DFT results

1. A15 tantalum metal: HSEsol mean density of states in a window of roughly ±0.2 eV centred on EF 0.352 states/eV per atom
2. Ti2Al3Co3 (space group R-3m): PET-OMat-S (machine-learned potential) (remark: without LO-TO splitting) highest-frequency Γ mode without LO–TO splitting 407 cm-1
3. Mn3As2O8 (space group P-1, No. 2): HSE06 (remark: not the ground state) total magnetic moment per atom 1.2 μ_B/atom
4. BaMnAs2 (space group I4/mmm, No. 139), at p = 1.5 GPa: PBEsol largest local magnetic moment (spin contribution) 3.041 μ_B
5. Ta7Mo (space group R-3m, No. 166): SCAN+rVV10 mean density of states in a window of roughly ±0.2 eV centred on EF 1.103 states/eV per atom
6. C5OsSe5 (space group C2/c): r2SCAN+rVV10 calculated direct gap Eg,dir 1.354 eV
7. FePt2Ni (space group P4/mmm, No. 123), uniaxial ε_[100] = +1%, ε⊥ = 0: PBEsol calculated Eg 0.0 eV
8. Nb4O5 (space group P42/nmc, No. 137), ε_biax = -1.6% in the (110) plane: PBEsol+DMFT largest long-lived d-shell local moment in the paramagnetic state 0.069 μ_B, largest instantaneous d-shell magnetic moment 1.575 μ_B, m*/m_band 1.131
9. calcium sulphite (space group P21/c, No. 14): r²SCAN (remark: doubtful) hole effective mass (harmonic mean over directions) 3.540 mₑ
10. CdInAsS (space group R3m, No. 160): PBEsol VRH shear modulus G 22.25 GPa, polycrystalline Young's modulus (Hill) 59.12 GPa, elastic constant C11 93.89 GPa, elastic constant C12 42.77 GPa, elastic constant C13 36.35 GPa, elastic constant C33 98.82 GPa
11. CoPdSn2 (space group P-3m1, No. 164): vdW-DF heat of formation -0.1 eV atom⁻¹
12. ZnAlSbS (space group R3m): HSEsol calculated Eg 0.5 eV
13. ordered Hf0.5Zr0.5Co2 (space group P-3m1, No. 164): HISS (remark: doubtful: the cell isn't fully relaxed) calculated Eg 0.0 eV
14. Pd5Ag2Cu2Sn3 (space group Imm2, No. 44), uniaxial ε_[001] = +2.4%, ε⊥ = 0: PBEsol mean density of states in a window of roughly ±0.4 eV centred on EF 0.379 states/eV per atom, E_strained − E_unstrained 3.935 meV per atom, σ (uniaxial, tension positive) 3.277 GPa
15. LaLiCu2Ni2 (space group P-3m1, No. 164): PBEsol atomic volume 15 Å3/atom
16. TiPt7 (space group I4/mmm, No. 139): PBEsol heat of formation -0.5 eV atom⁻¹